First-principles data

Within r²SCAN+rVV10, Nb2TiTe6 (space group C2/m) is found to have a stiffness matrix element C46 of 12.7 GPa.

Zn6MnZr2 (space group P-3m1) was studied in r2SCAN meta-GGA, where its ρ × λ (worst axis) equals 31.7 ×10⁻¹⁶ Ω m².

Within r2SCAN meta-GGA, Zn3Zr (space group Pmmn) is found to have an absorption cross section per unit volume of a small sphere in water from 400 to 700 nm of 18 μm²/μm³ and an absorption cross section per unit volume of a small sphere in water from 700 to 1350 nm of 6.8 μm²/μm³.

Within r2SCAN meta-GGA, CuPt6Mg (space group Fm-3m) is found to have a Pt 5d orbital occupancy per atom of 9.0, an occupied Pt 5d band centre relative to EF of -3.42 eV, a Cu 3d orbital occupancy per atom of 9.7 and an occupied Cu 3d band centre relative to EF of -2.30 eV.

In2La13 (space group P-1) was studied in r2SCAN meta-GGA, where its magnetic moment equals 0.0 Bohr magnetons per atom.

Nb6NiIr (space group Pm-3) was studied in r2SCAN meta-GGA, where its Drude plasma frequency equals 2.75 eV, its √⟨v_F²⟩ equals 2.56 ×10⁵ m/s and its product of electrical resistivity ρ and carrier mean free path λ equals 18.8 ×10⁻¹⁶ Ω m².

Within r2SCAN meta-GGA, Sc11Mg13 (space group Cmmm) is found to have a mean Bader basin volume V_Bader of Sc of 18.6 Å3 and a mean Bader basin volume V_Bader of Mg of 27.2 Å3.

Within r2SCAN meta-GGA, CdRb2O2 (space group Pbcn) is found to have an electron effective mass m* of 0.39 m₀.